the LaPb₂Cl₂F₅(100) surface (space group Cmcm) was studied in r²SCAN+rVV10, where its E_vac − E_VBM equals 7.6 eV. Within r²SCAN, the (001) surface of Ca5Mg4N6 (space group C2/m) is found to have an E_vac − E_VBM of 2.7 eV. Within r²SCAN, the (211) surface of Hg2Sb2O7 (space group Fd-3m) is found to have an E_vac − E_VBM of 6.8 eV.